Calculated properties

At the LAK on r2SCAN geometries level, an O atom (bonded to 2 In and 1 Zn; 3.17 Å from the defect) at interstitial H (charge -1; as H on metal; nearest metals Zn at 1.7 Å, In at 2.1 Å, In at 3.0 Å, Zn at 3.3 Å and In at 3.9 Å) in amorphous indium-zinc oxide (2:1 In:Zn) (remark: such values missed their lab check; a learned potential made the glass; usually not the lowest form at this charge) shows a nuclear quadrupole coupling constant C_Q of ¹⁷O of 4.97 MHz. At the HSE06 on r2SCAN geometries level, an O atom (bonded to 3 Ga; 3.90 Å from the defect) at interstitial H (charge -1; as a hydroxyl; nearest metals Ga at 2.4 Å, Ga at 2.5 Å, Ga at 2.6 Å, Ga at 3.0 Å and In at 3.1 Å) in amorphous phase of In-Ga-Zn-O with 1:4:1 cation stoichiometry (remark: such values missed their lab check; a learned potential made the glass; metals trap two of the electrons, and in HSE06 such forms are almost never as stable as charge +1) shows a nuclear quadrupole coupling constant C_Q of ¹⁷O of 4.32 MHz. According to LAK on r2SCAN geometries, an O atom (bonded to 1 In and 2 Ga; 3.18 Å from the defect) at an O vacancy (charge 0; the missing O was bonded to 1 In and 2 Ga; nearest metals Ga at 1.4 Å, In at 2.0 Å, Ga at 2.7 Å, Ga at 2.9 Å and Ga at 3.3 Å) in amorphous indium-gallium oxide (1:5 In:Ga) (remark: such values missed their lab check; a learned potential made the glass) has a nuclear quadrupole coupling constant C_Q of ¹⁷O of 5.70 MHz. At the HSE06 on r2SCAN geometries level, an O atom (bonded to 2 Ga and 2 Zn; 2.95 Å from the defect) at interstitial H (charge -1; as H on metal; nearest metals Ga at 1.5 Å, Zn at 2.4 Å, Ga at 2.5 Å, Ga at 2.9 Å and Ga at 3.3 Å) in amorphous gallium-zinc oxide (2:1 Ga:Zn) (remark: such values missed their lab check; a learned potential made the glass; usually not the lowest form at this charge) shows a nuclear quadrupole coupling constant C_Q of ¹⁷O of 3.07 MHz. According to r2SCAN, an O atom (bonded to 2 In and 1 Ga; 3.89 Å from the defect) at interstitial H (charge -1; as H on metal; nearest metals Ga at 1.7 Å, In at 2.2 Å, In at 2.8 Å, Ga at 2.9 Å and Ga at 3.1 Å) in amorphous In-Ga oxide (In:Ga = 2:1) (remark: such values missed their lab check; a learned potential made the glass; the structure isn't a minimum in HSE06; usually not the lowest form at this charge) has a nuclear quadrupole coupling constant C_Q of ¹⁷O of 5.68 MHz and a η_Q of 0.25. At the LAK on r2SCAN geometries level, an O atom (bonded to 2 Ga; to 2 Ga and 1 Zn without the defect; 3.84 Å from the defect) at interstitial H (charge -1; as a hydroxyl; nearest metals Ga at 2.3 Å, Ga at 2.4 Å, Ga at 2.6 Å, Ga at 2.7 Å and Zn at 3.1 Å) in amorphous Ga-Zn oxide (Ga:Zn = 5:1) (remark: such values missed their lab check; a learned potential made the glass; metals trap two of the electrons; the sign means little, as η is near 1) shows a nuclear quadrupole coupling constant C_Q of ¹⁷O of -4.31 MHz. According to HSE06 on r2SCAN geometries, an O atom (bonded to 2 In and 1 Ga; 3.13 Å from the defect) at an O vacancy (charge 0; the missing O was bonded to 2 In and 1 Ga; nearest metals In at 1.5 Å, In at 1.8 Å, Ga at 2.2 Å, In at 3.6 Å and Ga at 3.7 Å) in amorphous phase of In-Ga-Zn-O with 3:2:1 cation stoichiometry (remark: such values missed their lab check; a learned potential made the glass; the structure isn't a minimum in HSE06) has a nuclear quadrupole coupling constant C_Q of ¹⁷O of 5.65 MHz. At the r2SCAN level, an O atom (bonded to 2 In and 1 Ga; 3.45 Å from the defect) at interstitial H (charge +1; as a hydroxyl; nearest metals Zn at 2.5 Å, Ga at 2.6 Å, In at 2.6 Å, In at 2.7 Å and In at 2.7 Å) in amorphous phase of In-Ga-Zn-O with 2:3:1 cation stoichiometry (remark: such values missed their lab check; a learned potential made the glass) shows a nuclear quadrupole coupling constant C_Q of ¹⁷O of 5.23 MHz and a η_Q of 0.61. According to HSE06 on r2SCAN geometries, an O atom (of a hydroxyl; neighbours Zn at 2.01 Å (which has 4 O), Zn at 2.11 Å (4 O), In at 2.21 Å (6 O); H at 0.975 Å; 0.98 Å from the defect) at interstitial H (charge -1; as a hydroxyl; nearest metals In at 2.4 Å, Zn at 2.5 Å, Zn at 2.5 Å, In at 2.6 Å and Zn at 3.4 Å) in amorphous indium-zinc oxide (1:2 In:Zn) (remark: such values missed their lab check; a learned potential made the glass; it may ionize in a larger cell; metals trap two of the electrons, and in HSE06 such forms are almost never as stable as charge +1) has a nuclear quadrupole coupling constant C_Q of ¹⁷O of -5.75 MHz and a η_Q of 0.24. According to r2SCAN, an O atom (bonded to 2 In and 2 Ga; 3.25 Å from the defect) at interstitial H (charge -1; as a hydroxyl; nearest metals In at 2.5 Å, In at 2.5 Å, In at 2.5 Å, Ga at 2.9 Å and Ga at 3.1 Å) in amorphous indium-gallium oxide (1:2 In:Ga) (remark: such values missed their lab check; a learned potential made the glass; metals trap two of the electrons, and in HSE06 such forms are almost never as stable as charge +1; includes a lasting rearrangement of the glass) has a nuclear quadrupole coupling constant C_Q of ¹⁷O of 2.87 MHz and a η_Q of 0.70. At the HSE06 on r2SCAN geometries level, an O atom (neighbours Ga at 1.84 Å (which has 4 O), Ga at 1.93 Å (5 O), Zn at 2.12 Å (3 O), Zn at 2.23 Å (4 O); 2.57 Å from the defect) at interstitial H (charge -1; as H on metal; nearest metals Zn at 1.7 Å, Zn at 1.7 Å, Zn at 2.8 Å, Zn at 3.1 Å and Ga at 3.2 Å) in amorphous Ga-Zn oxide (Ga:Zn = 1:1) (remark: such values missed their lab check; a learned potential made the glass; usually not the lowest form at this charge) shows a nuclear quadrupole coupling constant C_Q of ¹⁷O of 3.95 MHz and a η_Q of 0.83. According to HSE06 on r2SCAN geometries, an O atom (bonded to 3 In; 3.11 Å from the defect) at an O vacancy holding one H (charge +1; as H on metal; the missing O was bonded to 4 In; nearest metals In at 2.1 Å, In at 2.2 Å, In at 2.3 Å, In at 2.8 Å and In at 3.8 Å) in amorphous In-Ga-Zn oxide (In:Ga:Zn = 4:1:1) (remark: such values missed their lab check; a learned potential made the glass) has a nuclear quadrupole coupling constant C_Q of ¹⁷O of 4.79 MHz. At the LAK on r2SCAN geometries level, an O atom (bonded to 3 Ga; 3.16 Å from the defect) at an O vacancy holding one H (charge +1; as H on metal; the missing O was bonded to 1 In and 2 Ga; nearest metals Ga at 1.6 Å, In at 2.2 Å, Ga at 2.8 Å, In at 3.4 Å and Ga at 3.6 Å) in amorphous indium-gallium oxide (1:1 In:Ga) (remark: such values missed their lab check; a learned potential made the glass; includes a lasting rearrangement of the glass) shows a nuclear quadrupole coupling constant C_Q of ¹⁷O of 4.10 MHz.